Calculated properties

Ni12Sn3Bi [P4/mmm] was studied in DFT-r2SCAN, where its ⟨q_Bader⟩(Ni) equals -0.17 e, its ⟨q_Bader⟩(Sn) equals 0.57 e and its ⟨q_Bader⟩(Bi) equals 0.32 e.

Bi2MnScO6 [C2/c] was studied in r2SCAN+U, where its ⟨q_Bader⟩(Bi) equals 1.90 e, its ⟨q_Bader⟩(Mn) equals 1.85 e, its ⟨q_Bader⟩(Sc) equals 2.08 e and its ⟨q_Bader⟩(O) equals -1.29 e.

NbRuTe [R-3m] was studied in r2SCAN+rVV10, where its ⟨q_Bader⟩(Ru) equals -0.87 e, its ⟨q_Bader⟩(Nb) equals 1.26 e and its ⟨q_Bader⟩(Te) equals -0.39 e.

CrTeS [F-43m] was studied in DFT-r2SCAN, where its ⟨q_Bader⟩(Cr) equals 1.17 e, its ⟨q_Bader⟩(Te) equals -0.32 e and its ⟨q_Bader⟩(S) equals -0.85 e.

Within DFT-r2SCAN, Pt3Cu [Cmmm] is found to have a ⟨q_Bader⟩(Pt) of -0.15 e and a ⟨q_Bader⟩(Cu) of 0.45 e.

Within r2SCAN+U, Zn2Mn(PO4)2 [P21/c] is found to have a ⟨q_Bader⟩(Zn) of 1.42 e, a ⟨q_Bader⟩(Mn) of 1.62 e, a ⟨q_Bader⟩(P) of 3.88 e and a ⟨q_Bader⟩(O) of -1.53 e.

BaSr2MoN4 [Pmn21] was studied in DFT-r2SCAN, where its ⟨q_Bader⟩(Ba) equals 1.40 e, its ⟨q_Bader⟩(Sr) equals 1.48 e, its ⟨q_Bader⟩(Mo) equals 2.16 e and its ⟨q_Bader⟩(N) equals -1.63 e.

In8GaBi2 [C2/m] was studied in DFT-r2SCAN, where its ⟨q_Bader⟩(In) equals 0.10 e, its ⟨q_Bader⟩(Ga) equals -0.15 e and its ⟨q_Bader⟩(Bi) equals -0.32 e.

Within DFT-r2SCAN, Nd3CoAlS7 [P63] is found to have a ⟨q_Bader⟩(Nd) of 1.99 e, a ⟨q_Bader⟩(Co) of 0.95 e, a ⟨q_Bader⟩(Al) of 2.36 e and a ⟨q_Bader⟩(S) of -1.33 e.

Within DFT-r2SCAN, Y2NiPd3Al4 [P-4m2] is found to have a ⟨q_Bader⟩(Y) of 1.77 e, a ⟨q_Bader⟩(Ni) of -1.49 e, a ⟨q_Bader⟩(Pd) of -2.66 e and a ⟨q_Bader⟩(Al) of 1.48 e.

zircon-type EuCrO4 was studied in DFT-r2SCAN, where its ⟨q_Bader⟩(Eu) equals 1.96 e, its ⟨q_Bader⟩(Cr) equals 2.14 e and its ⟨q_Bader⟩(O) equals -1.03 e.

Within r2SCAN+rVV10, CsSmS2 [P63/mmc] is found to have a ⟨q_Bader⟩(Cs) of 0.78 e, a ⟨q_Bader⟩(Sm) of 1.96 e and a ⟨q_Bader⟩(S) of -1.37 e.

Within DFT-r2SCAN, TiWSi [Pnma] is found to have a ⟨q_Bader⟩(Ti) of 1.34 e, a ⟨q_Bader⟩(W) of -0.25 e and a ⟨q_Bader⟩(Si) of -1.08 e.

zero-dimensional perovskite tetracesium lead hexabromide [R-3c] was studied in r2SCAN+rVV10, where its ⟨q_Bader⟩(Cs) equals 0.84 e, its ⟨q_Bader⟩(Pb) equals 1.15 e and its ⟨q_Bader⟩(Br) equals -0.75 e.

Within DFT-r2SCAN, Ba2Cu2AlF12 [P-1] is found to have a ⟨q_Bader⟩(Ba) of 1.77 e, a ⟨q_Bader⟩(Cu) of 1.60 e, a ⟨q_Bader⟩(Al) of 2.64 e and a ⟨q_Bader⟩(F) of -0.78 e.

Within r2SCAN+U, VPO4 (vanadium(III) phosphate) [P63mc] is found to have a ⟨q_Bader⟩(V) of 2.06 e, a ⟨q_Bader⟩(P) of 3.94 e and a ⟨q_Bader⟩(O) of -1.50 e.

Within DFT-r2SCAN, MgPt3In2 [P2/m] is found to have a ⟨q_Bader⟩(Mg) of 1.64 e, a ⟨q_Bader⟩(Pt) of -1.10 e and a ⟨q_Bader⟩(In) of 0.84 e.

BaSr2In2 [P4/mbm] was studied in DFT-r2SCAN, where its ⟨q_Bader⟩(Ba) equals 1.02 e, its ⟨q_Bader⟩(Sr) equals 1.20 e and its ⟨q_Bader⟩(In) equals -1.71 e.

Within DFT-r2SCAN, Ca2Ti6O11N2 [Cm] is found to have a ⟨q_Bader⟩(Ca) of 1.66 e, a ⟨q_Bader⟩(Ti) of 2.25 e, a ⟨q_Bader⟩(O) of -1.26 e and a ⟨q_Bader⟩(N) of -1.52 e.

CoFeF6 [P-1] was studied in r2SCAN+U, where its ⟨q_Bader⟩(Co) equals 2.04 e, its ⟨q_Bader⟩(Fe) equals 2.18 e and its ⟨q_Bader⟩(F) equals -0.70 e.

Within DFT-r2SCAN, ScCuZn [P-6m2] is found to have a ⟨q_Bader⟩(Sc) of 1.55 e, a ⟨q_Bader⟩(Cu) of -0.87 e and a ⟨q_Bader⟩(Zn) of -0.68 e.

Within DFT-r2SCAN, Sc4Rh2CuIn [R-3m] is found to have a ⟨q_Bader⟩(Sc) of 1.53 e, a ⟨q_Bader⟩(Rh) of -1.98 e, a ⟨q_Bader⟩(Cu) of -1.15 e and a ⟨q_Bader⟩(In) of -1.01 e.

Within DFT-r2SCAN, Ca2ZnF8 [P-1] is found to have a ⟨q_Bader⟩(Ca) of 1.70 e, a ⟨q_Bader⟩(Zn) of 1.60 e and a ⟨q_Bader⟩(F) of -0.63 e.

Gd(SO4)(OH) [P21/c] was studied in DFT-r2SCAN, where its ⟨q_Bader⟩(Gd) equals 2.31 e, its ⟨q_Bader⟩(H) equals 0.60 e, its ⟨q_Bader⟩(S) equals 4.12 e and its ⟨q_Bader⟩(O) equals -1.41 e.

Within DFT-r2SCAN, Hf2Co12B7 [P-6] is found to have a ⟨q_Bader⟩(Hf) of 1.88 e, a ⟨q_Bader⟩(Co) of -0.04 e and a ⟨q_Bader⟩(B) of -0.47 e.

Within DFT-r2SCAN, dmitryivanovite (monocalcium aluminate) is found to have a ⟨q_Bader⟩(Ca) of 1.64 e, a ⟨q_Bader⟩(Al) of 2.56 e and a ⟨q_Bader⟩(O) of -1.69 e.

Within r2SCAN+U, CaAg2CoF6 [P21/c] is found to have a ⟨q_Bader⟩(Ag) of 0.78 e, a ⟨q_Bader⟩(Ca) of 1.67 e, a ⟨q_Bader⟩(Co) of 1.55 e and a ⟨q_Bader⟩(F) of -0.80 e.

SrAg4Sb2 [R-3m] was studied in DFT-r2SCAN, where its ⟨q_Bader⟩(Sr) equals 1.42 e, its ⟨q_Bader⟩(Ag) equals -0.04 e and its ⟨q_Bader⟩(Sb) equals -0.64 e.

Within DFT-r2SCAN, Cm3Os2O10 [P-1] is found to have an average QTAIM charge on Cm of 2.21 e, a ⟨q_Bader⟩(Os) of 2.29 e and a ⟨q_Bader⟩(O) of -1.12 e.

Ba2Eu2Cu2Ti2O11 [P4/mmm] was studied in r2SCAN+U, where its ⟨q_Bader⟩(Ba) equals 1.58 e, its ⟨q_Bader⟩(Eu) equals 2.06 e, its ⟨q_Bader⟩(Cu) equals 1.11 e, its ⟨q_Bader⟩(Ti) equals 2.37 e and its ⟨q_Bader⟩(O) equals -1.30 e.

Within DFT-r2SCAN, Rb2Pd3S4 [Fmmm] is found to have a ⟨q_Bader⟩(Rb) of 0.84 e, a ⟨q_Bader⟩(Pd) of 0.27 e and a ⟨q_Bader⟩(S) of -0.62 e.

Li4Cu3Mn(PO4)4 [Pm] was studied in r2SCAN+U, where its ⟨q_Bader⟩(Li) equals 0.91 e, its ⟨q_Bader⟩(Cu) equals 1.34 e, its ⟨q_Bader⟩(Mn) equals 1.61 e, its ⟨q_Bader⟩(P) equals 3.86 e and its ⟨q_Bader⟩(O) equals -1.54 e.